Calculated properties

r²SCAN, at 0 K, by one route predicts that Cs1 Ge1 La1 Te4 (P2$_{1}$) has a spontaneous electric polarisation (P$_{s}$) of 8.3 μC/cm2. HSE predicts that Ga1 La1 N2 (I-42d) has a theoretical minimum direct band gap of 3.17 eV. r²SCAN+rVV10 gives Br1 Cl3 La1 Tl1 (Pmc2$_{1}$) (remark: without LO-TO splitting) a highest phonon wavenumber at q = 0 (without LO–TO splitting) of 225 cm-1. r²SCAN+rVV10, for the best-conducting or the mean polarisation predicts that F4 Na5 Sb1 (P-3m1) has a photon energy at which the interband ε$_{2}$ reaches 1 for the best-conducting or the mean polarization of 1.88 eV and a lowest plasmon excitation energy (polarization-averaged or polarized along the best-conducting direction) of 1.86 eV. r²SCAN predicts that Ga5 Ni2 Zr1 (I4/mmm) has a resistivity ρ at 300 K of 21.1 μΩ·cm. G0W0 from r²SCAN (with r²SCAN's spin-orbit coupling added) gives Cl1 I3 O1 Sr3 (P-1) a theoretical smallest direct gap from G0W0 with spin-orbit coupling of 5.47 eV and a theoretical G₀W₀+SOC gap difference E$_{g}$(direct) − E$_{g}$(fundamental) of 0.00 eV. In experiments on Ba1 O4 S1 (Pnma), the cohesive energy is 2929 kJ/mol (298 K, enthalpy of atomisation at 298.15 K). In experiments on Ba1 O4 S1 (rhombic, Pnma), the density is 4.5 g/cm³. r²SCAN gives Ba1 O4 S1 (I4$_{1}$/amd) a calculated density of 4.48 g cm⁻³, an energy relative to competing phases of 38 meV per atom and an E$_{coh}$ of 5.14 eV/atom. r²SCAN gives Ni3 Pb2 S2 (R-3m) a ρ$_{ph}$(300 K) along the best-conducting direction (r2SCAN) of 82.85 μΩ·cm. r²SCAN+rVV10 predicts that H3 Na1 O3 Zr2 (R3m) has a magnetic moment of 0.00 μB per atom. r²SCAN+D4 predicts that Ho4O5Br2 (P-4m2) has a cell volume per atom of 17.8 A^3/atom. HSE gives Na1 O2 Sc1 (C2/c) a theoretical band-gap energy of 5.64 eV. isotropic Eliashberg theory in PBEsol predicts that Br2 C1 Ti2 (P-3m1) has a superconducting transition temperature from isotropic Eliashberg theory of 0.0 K.